First-principles data

crystal; case; method; remark; mean adsorption energy per adsorbed N atom with respect to gaseous NH3 minus 3/2 H2, negative = exothermic [eV]
Ni/Si-terminated NiSi(010) surface covered by a layer of N atoms; lattice parameters b < a < c, 10.4 N atoms per nm²; rev-vdW-DF2; this method missed its lab check on pure metals; 0.21